HSE06 gives Rb2PbNpS4 in P2/m a calculated band-gap energy of 1.83 eV.

r2SCAN+U predicts that thallium chromium osmium oxide (TlCr2OsO8) in Cmmm, No. 65 has a magnitude of the Cr spin magnetic moment with spin-orbit coupling of 2.26 μ_B and a magnitude of the Os spin magnetic moment with spin-orbit coupling of 0.22 μ_B.

r2SCAN gives LiSr2(CN2)Br3 in Fd-3m an EFG Vzz (Li) of 0.00 ×10²¹ V/m², an EFG Vzz (Sr) of -5.55 ×10²¹ V/m², a η of the EFG at Sr of 0.00, a Sr quadrupolar coupling constant CQ (absolute value) of 40.9 MHz, a highest nuclear quadrupole resonance frequency of strontium of 6.82 MHz and an EFG Vzz (C) of -4.28 ×10²¹ V/m².

HSE06 predicts that Sc4SiN3 in P63/mmc has a calculated band-gap energy of 0.00 eV.

r2SCAN predicts that La2ScPt4Al3 intermetallic in P-4m2, No. 115 has an absorptive part of the interband relative permittivity at 0.5 eV of 77, an absorptive part of the interband relative permittivity at 0.75 eV of 46, an absorptive part of the interband relative permittivity at 1 eV of 32, an absorptive part of the interband relative permittivity at 1.25 eV of 25, an absorptive part of the interband relative permittivity at 1.5 eV of 16 and an absorptive part of the interband relative permittivity at 2 eV of 14.

r2SCAN+rVV10 predicts that C15H17NO2 in P-1, No. 2 has a formation energy per atom of -0.17 eV atom⁻¹.

r2SCAN gives Cu2HgSiTe2S2 in C2, No. 5 a tellurium 5s band centre (filled states only, valence band top at zero) of -11.75 eV, a number of electrons in occupied 5p states per Te atom of 4.6, a tellurium 5p band centre (filled states only, valence band top at zero) of -3.23 eV, a number of electrons in occupied 3p states per S atom of 4.8 and a sulfur 3p band centre (filled states only, valence band top at zero) of -4.40 eV.

HSE06 gives cobalt molybdenum fluoride (CoMoF6) in R-3, No. 148 a calculated band-gap energy of 2.07 eV.

r2SCAN predicts that calcium vanadium boride (CaVB4) in P6/mmm, No. 191 has a mean Bader basin volume V_Bader of Ca of 11.8 Å³, a mean Bader basin volume V_Bader of V of 8.2 Å³ and a mean Bader basin volume V_Bader of B of 9.4 Å³.

r2SCAN predicts that La2LuS3 in P-3m1 has an ε′(633 nm) of -4.2 and an imaginary part of the dielectric function at 633 nm of 2.7.

r2SCAN gives cesium uranium vanadium oxide (CsUVO6) in P21/c, No. 14 a dNN(V–O) of 1.61 Å, a dNN(U–O) of 1.80 Å and a dNN(Cs–O) of 3.06 Å.

r2SCAN+U gives iron niobium oxide (Fe2Nb2O7) in C2/m, No. 12 a dNN(Nb–O) of 1.84 Å and a dNN(Fe–O) of 2.08 Å.